{"compound": "Pt3B", "space_group": "P2221", "system": "neutral V_Pt center (site 2 of 3), 32-atom cell, Pt-rich", "method": "r²SCAN", "formation energy [eV]": 1.16}
{"compound": "ordered Ta1.5Nb1.5Pt", "space_group": "R32", "method": "GGA-PBEsol", "lowest ω_opt(Γ) (< 0 if imaginary) [cm⁻¹]": 71.27}
{"compound": "TiMnS4", "space_group": "C2/m", "method": "HSE", "magnetization M [μ_B/atom]": 0.50}
{"compound": "SnGe14C", "space_group": "P3m1", "system": "neutral V_Ge center (site 11 of 14), 48-atom cell", "method": "GGA-PBEsol", "density of states within about 0.4 eV of the Fermi energy [states/eV per atom]": 0.188}
{"compound": "AgCl", "space_group": "P42/mnm", "system": "(100) surface, 3.5 Å film", "method": "HSE", "calculated E_gap [eV]": 3.26, "lab value": "bulk AgCl (rock salt, Fm-3m): band gap 3.25 eV (indirect)"}
{"compound": "CsVS3", "system": "(100)-cut slab, about 10 Å thick (on the ordered crystal's own axes), with Se for the outermost S", "method": "HSE", "calculated E_gap [eV]": 0.80}
{"compound": "Au3In2Sn", "system": "(010)-cut slab, about 8 Å thick (on the ordered crystal's own axes), with Ag for the outermost In", "method": "r²SCAN", "remark": "doubtful", "density of states within about 0.2 eV of the Fermi energy [states/eV per atom]": 0.322}
{"compound": "Cu2Sb2S5", "space_group": "C2/m", "system": "ultrathin sheet, 1 layer", "method": "r2SCAN+D3(BJ)", "mean nearest-neighbour distance [Å]": 2.292, "geometric thickness (center to center of the outermost atoms) [Å]": 5.662, "lattice constant a [Å]": 3.795, "unit-cell edge length b [Å]": 6.129}
{"compound": "RuPb3O6", "space_group": "Cmc21", "system": "neutral H_i center, 40-atom cell, from the pure elements", "method": "SevenNet-0 (machine-learned potential)", "remark": "doubtful: it includes the strain energy of another functional's geometry", "formation energy [eV]": -0.80}
{"compound": "CuAu-ordered CuInS2", "space_group": "P-4m2", "method": "HSE", "calculated E_gap [eV]": 1.19, "lab value": "CuInS2 (I-42d): band gap 1.53 eV (bulk)"}
{"compound": "Cs4BiSbO5", "space_group": "Cm", "method": "HSE", "E_f [eV/atom]": -1.41}
{"compound": "HfTiAsP", "space_group": "P-6m2", "system": "Zr_Hf center, 1 in 8", "method": "SG4", "remark": "doubtful: it includes the strain energy of another functional's geometry", "energy of substitution [eV]": -0.22}
{"compound": "CuZnAs", "space_group": "P63mc", "system": "(11-20) surface, 8.2 Å film", "method": "GGA-PBEsol", "ionization potential (IP) [eV]": 4.56}
{"compound": "V3Mn", "space_group": "Pm-3n", "system": "neutral v_V center, 32-atom cell, V-rich", "method": "r²SCAN", "formation energy [eV]": 3.12}
{"compound": "Mg3AgCu2", "space_group": "P4/mmm", "method": "r²SCAN", "lattice constant a [Å]": 3.138, "length of lattice vector c [Å]": 9.838, "theoretical density [g/cm^3]": 5.278, "mean nearest-neighbour distance [Å]": 2.734, "shortest nearest-neighbor distance [Å]": 2.700}
{"compound": "AuSn4Sb3", "space_group": "Pmn21", "system": "(110) surface, 12.0 Å film", "method": "rMS-RPBEl", "ionization potential (IP) [eV]": 4.33}
{"compound": "KAuBr6", "space_group": "P-1", "system": "Sr_K center, 1 in 4", "method": "GGA-PBEsol", "energy of substitution [eV]": -1.89}
{"compound": "cation-ordered rock-salt Li3NbO4", "method": "DD-r2SCANH", "calculated maximum bandgap in the neighbourhood of the Fermi energy [eV]": 6.582, "calculated ε(lowest unoccupied) − ε(highest occupied) [eV]": 6.582}
{"compound": "GaAlNAs", "space_group": "Pmn21", "system": "(100) surface, 6.9 Å film", "method": "HISS", "calculated smallest direct gap [eV]": 2.613}
{"compound": "Y3Co2Zn", "space_group": "P4/mmm", "system": "(110) facet, 7.1 Å film", "method": "PET-OMat-S (machine-learned potential)", "surface energy [J/m²]": 1.11}
{"compound": "AgTl2CrCl6", "space_group": "C2/m", "method": "PET-OMat-S (machine-learned potential)", "remark": "without LO-TO splitting", "highest-frequency Γ mode without LO–TO splitting [cm⁻¹]": 280}
{"compound": "ZrCu9In2", "space_group": "R-3m", "system": "neutral In_Cu center (site 3 of 3), 36-atom cell", "method": "r²SCAN", "mean radial shift ⟨Δr⟩ of the defect's first neighbours (negative if inward) [Å]": 0.091, "largest host-atom relaxation distance [Å]": 0.134}
{"compound": "Ca2Ir3RhP4", "space_group": "C222", "system": "S substituting for P (site 1 of 3), 1 in 12", "method": "HSE12s", "density of states within about 0.4 eV of the Fermi energy [states/eV per atom]": 0.288}
{"compound": "Au4Ag2Sn3", "space_group": "C2/m", "method": "PET-OMat-S (machine-learned potential)", "E_f [eV/atom]": -0.08}